Simulation summary

According to GFN1-xTB (tight binding), P on the Si site ($\mathrm{P_{Si}}$) (site 2 of 9) in C2 Ge1 Si9 in Pmm2 (1 out of 36) has a density of states within about 0.4 eV of the Fermi energy of 0.153 states/eV per atom.
At the HSE12 level, Au4 In2 Sb1 Sn1 in I4/mmm shows a density of states within about 0.4 eV of the Fermi energy of 0.337 states/eV per atom.
According to PBEsol, MgZn2S3 in Pmn21 has a calculated largest energy gap near the Fermi level of 2.341 eV and a calculated HOMO-LUMO gap of 2.341 eV.
According to WC, the (10$\bar{1}$0) Cr1 Ge1 Zr1 surface in P$\bar{6}$2m (t$_{film}$ = 17.5 Å) has a vacuum work function of 3.43 eV.
According to r2SCAN+rVV10, a neutral Ni vacancy (site 2 of 2) in Ni4Ag3In3 in P-3m1 (30-atom cell) has a density of states within about 0.4 eV of the Fermi energy of 0.542 states/eV per atom.
At the r²SCAN level, Ag3 Au1 Ge1 Sb3 in P4/mmm shows a cell volume per atom of 22.7 Å^3/atom.
At the r2SCAN+rVV10 level, N1 Sn1 Zr3 in Cmcm shows a cell volume per atom of 18.2 Å^3/atom.
According to PBEsol, the (101) B2 Cr3 surface in P4/mbm (t$_{film}$ = 5.1 Å) (remark: doubtful) has a density of states within about 0.2 eV of the Fermi energy of 0.751 states/eV per atom, a spin polarization ratio near the Fermi energy of 2.82 % and a largest local magnetic moment (spin contribution) of 1.371 μ_B.
At the r²SCAN level, Si on the Mg site ($\mathrm{Si_{Mg}}$) in CaIrO3-type magnesium metagermanate (1 out of 6) shows a cell length a of 2.831 angstrom, a lattice parameter b of 9.534 angstrom, a lattice parameter c of 7.093 angstrom, a mean distance between the dopant and its 8 nearest neighbours of 2.343 angstrom and a change in average atomic volume of 5.233 %.
At the PBEsol+D3(BJ) level, the (100) surface of Cs2TlSb in Imm2 (9.2 Å film) (remark: doubtful: it includes the strain energy of another functional's geometry) shows a surface energy of 0.36 J m-2.
At the rVV10 level, an atomically thin sheet of Hf3 S2 Se6 Ti1 in C2/m (2-layer) shows an ionisation energy of 5.63 eV.
According to vdW-DF-cx, HfCo2P2 in P-3m1 has a density of states within about 0.2 eV of the Fermi energy of 0.775 states/eV per atom.
At the GAM level, Al8 Co3 Cu2 Ni2 Pt1 in I4mm (remark: doubtful: it includes the strain energy of another functional's geometry) shows a formation energy of -0.50 eV/atom.
At the r²SCAN level, Ge3 Sn1 in R$\bar{3}$ shows a cell length a of 10.40 angstrom, a lattice parameter c of 6.066 angstrom, a mass density of 5.906 g/cc, a mean NN distance of 2.519 angstrom and a shortest nearest-neighbor distance of 2.454 angstrom.
According to HSE06, Be on the Sn site ($\mathrm{Be_{Sn}}$) in Sn1 Ti2 in P6$_{3}$/mmc (1 out of 12) (remark: doubtful) has a substitutional energy of 1.17 eV.
At the r²SCAN level, a neutral In-on-Ga antisite (site 1 of 2) in InGaSb2 in R3m (32-atom cell) shows a density of states within about 0.4 eV of the Fermi energy of 0.049 states/eV per atom.